With r²SCAN, we obtain for Au1 In1 Sn1 (F-43m, no. 216) a volume of 24 Å³/atom.
With r2SCAN+D3(BJ)-ATM, we obtain for O1 Ti1 Zr2 (C2/c, no. 15) a volume of 16 Å³/atom.